Task: estimate the r2SCAN+rVV10 result for BaAl2 [Fd-3m].
Answer: E_form -0.26 eV atom⁻¹

Task: estimate the r2SCAN+U result for Mn4B6O13 [I-43m].
Answer: net spin moment 0.00 Bohr magnetons per atom